DFT results

SrAl3Ge [I4mm]
functional: r2SCAN
N_4d(E_F) of Sr in states/(eV·Sr atom): 0.60
N_3p(E_F) of Al in states/(eV·Al atom): 0.29
N_4s(E_F) of Ge in states/(eV·Ge atom): 0.21
N_4p(E_F) of Ge in states/(eV·Ge atom): 0.27

Y2Zn5Al3 [P-4m2]
functional: r2SCAN
N_4d(E_F) of Y in states/(eV·Y atom): 0.74
N_3d(E_F) of Zn in states/(eV·Zn atom): 0.010
N_3p(E_F) of Al in states/(eV·Al atom): 0.22